Calculated properties

Q: What does r²SCAN+rVV10 give for the reaction In-O-H* + Ti(OMe)4 → In-O-Ti(OMe)3* + MeOH (next cycle's ligand exchange; following O-H* + InMe3 → O-InMe2* + CH4 and then O-InMe2* + H2O → O-InMe(OH)* + CH4 and then O-InMe(OH)* + H2O → O-In(OH)2* + CH4; the grafted In is bonded to one O and one OH of the surface) on (101) face of α-cristobalite (SiO₂) bearing 4.9 single silanols (≡Si–OH) per square nanometre (1.63 nm² cell) (remark: not checked against measurements; the starting surface has a lower form)?
A: The adsorption energy E_ads of the reactant (negative = exothermic) is -2.12 eV, the overall reaction energy ΔE (isolated reactants → isolated products) is -0.47 eV, the ΔE_rxn (separated reactants → separated products, best site found) is -0.93 eV, the reaction energy from isolated reactants to adsorbed products (before desorption) is -1.67 eV and the energy change on desorption of the product molecule (adsorbed → gas) is 1.20 eV.